Calculated properties

| Crystal | Symmetry | Theory | Calculated energy gap [eV] |
|---|---|---|---|
| SnMgKRbS$_4$ | No. 23 | HSE06 hybrid DFT | 3.6 |
| Gd$_3$K$_3$O$_5$NH | No. 8 | HSE06 hybrid DFT | 4.4 |
| Al26O38(O2) | C2/m | HSE06 hybrid DFT | 4.9 |
| Ga$_3$KO$_5$ | No. 33 | HSE06 hybrid DFT | 4.1 |
| Ta$_2$La$_2$O$_7$Cl$_2$ | No. 84 | r2SCAN meta-GGA | 3.4 |
| SnZnRu$_2$ | No. 123 | r2SCAN+rVV10 | 0.0 |
| Ga$_4$Se$_3$S | No. 186 | HSE06 hybrid DFT | 2.0 |
| Al$_2$H$_6$B$_3$C$_3$P$_5$O$_{20}$ | No. 4 | HSE06 hybrid DFT | 6.8 |